Computed values

Si2TeS3 (Cm) / RPA@r²SCAN (remark: doubtful: the cell and its end members may not have kept one structure) / excess enthalpy over a mechanical mixture of Ibam SiS<sub>2</sub> and Ibam SiTe<sub>2</sub> 28.04 meV atom⁻¹